cubic HfTiIrCu [F-43m, cubic] by r2SCAN → states at Fermi level with spin-orbit coupling 0.85 per eV per atom, cohesive energy with spin-orbit coupling 5.80 eV/atom
SrLaPt2P2 [P-3m1] by r2SCAN → states at Fermi level with spin-orbit coupling 0.20 per eV per atom
Mn2PdPt3 [Pmc21] by r2SCAN → states at Fermi level with spin-orbit coupling 0.45 per eV per atom
tetragonal LuAu4 [I4/m, tetragonal] by r2SCAN → states at Fermi level with spin-orbit coupling 0.27 per eV per atom
tetragonal LiLa2Pt4Ge3 [P-4m2, tetragonal] by r2SCAN → states at Fermi level with spin-orbit coupling 0.49 per eV per atom
tetragonal TaFeRh6 [P4/mmm, tetragonal] by r2SCAN → states at Fermi level with spin-orbit coupling 0.64 per eV per atom, cohesive energy with spin-orbit coupling 5.83 eV/atom
orthorhombic CoNi2Pt3 [Cmmm, orthorhombic] by r2SCAN → states at Fermi level with spin-orbit coupling 0.94 per eV per atom, cohesive energy with spin-orbit coupling 4.99 eV/atom
monoclinic CoIr2Ge4 [C2/m, monoclinic] by r2SCAN → states at Fermi level with spin-orbit coupling 0.46 per eV per atom
TiTcRuSb [F-43m] by r2SCAN → states at Fermi level with spin-orbit coupling 0.011 per eV per atom
Nb2NiTe5 [Cmcm] by r2SCAN+rVV10 → states at Fermi level with spin-orbit coupling 0.27 per eV per atom
SrNi4Sn2 [I4/mcm] by r2SCAN → states at Fermi level with spin-orbit coupling 0.66 per eV per atom
ScZr2Sb [Cmcm] by r2SCAN → states at Fermi level with spin-orbit coupling 0.89 per eV per atom
PbHgO [P4/nmm] by r2SCAN+rVV10 → states at Fermi level with spin-orbit coupling 0.06 per eV per atom
Sr2AuIn5 [Cmcm] by r2SCAN → states at Fermi level with spin-orbit coupling 0.36 per eV per atom
trigonal Ac3Ga6O14 [P321, trigonal] by r2SCAN → states at Fermi level with spin-orbit coupling 0.46 per eV per atom
monoclinic Ba2InBiSb [P2_1/m, monoclinic] by r2SCAN+rVV10 → states at Fermi level with spin-orbit coupling 0.20 per eV per atom
Ca6Bi3O [Cmc21] by r2SCAN+rVV10 → states at Fermi level with spin-orbit coupling 0.31 per eV per atom
tetragonal Y2HfRh5B2 [P4/mbm, tetragonal] by r2SCAN → states at Fermi level with spin-orbit coupling 0.23 per eV per atom, cohesive energy with spin-orbit coupling 6.17 eV/atom
orthorhombic ZrTiBi [Cmcm, orthorhombic] by r2SCAN → states at Fermi level with spin-orbit coupling 0.54 per eV per atom
tetragonal Ir2FeSi [P4/mmm, tetragonal] by r2SCAN → states at Fermi level with spin-orbit coupling 0.33 per eV per atom, cohesive energy with spin-orbit coupling 5.90 eV/atom
tetragonal HfNbRu2 [P4/mmm, tetragonal] by r2SCAN → states at Fermi level with spin-orbit coupling 0.79 per eV per atom, cohesive energy with spin-orbit coupling 6.68 eV/atom
colusite Cu13Ge3WS16 by r2SCAN → states at Fermi level with spin-orbit coupling 0.28 per eV per atom
Hf3VMn8 [P3m1] by r2SCAN → states at Fermi level with spin-orbit coupling 0.48 per eV per atom, cohesive energy with spin-orbit coupling 4.18 eV/atom
rhombohedral AuSbAs2 [R3m, rhombohedral] by r2SCAN → states at Fermi level with spin-orbit coupling 0.40 per eV per atom